DFT results

We ran r2SCAN on tricalcium aluminate (I4/mmm, #139) and found that its band gap pressure coefficient is 30.8 meV/GPa, its calculated band gap volume deformation potential is -4.60 eV, its calculated volume deformation potential of the minimum direct band gap is -0.38 eV and its B is 149 GPa.